{"formula": "ferroelectric orthorhombic HfO2", "case": "Sr-H pair (Sr_Hf–H_i), charge 0, spin 1/2, about C1 symmetry, nucleus: Hf with 7 O at 2.01 to 2.27 Å, 3.99 Å from the atom with the most spin", "xc": "PBEsol on HSE06 geometries", "remark": "this charge is never the stable one; the electron may be partly the host's own; the isotropic part lacks core polarization", "isotropic ¹⁷⁷Hf hyperfine coupling a [MHz]": 14.8, "axial ¹⁷⁷Hf hyperfine coupling b (A∥ = a + 2b) [MHz]": 5.37}
{"formula": "HfZrO4", "sg": "Pc", "case": "Mg on Hf's site next to Si on Hf's site, polar orthorhombic phase, Hf and Zr in alternate (001) planes, charge -1, spin 1/2, about C1 symmetry, nucleus: Hf with 7 O at 2.04 to 2.20 Å, 2.04 Å from the atom with the most spin", "xc": "r2SCAN on HSE06 geometries", "remark": "this charge is never the stable one; the isotropic part lacks core polarization", "isotropic ¹⁷⁷Hf hyperfine coupling a [MHz]": -25.5, "axial ¹⁷⁷Hf hyperfine coupling b (A∥ = a + 2b) [MHz]": 0.55}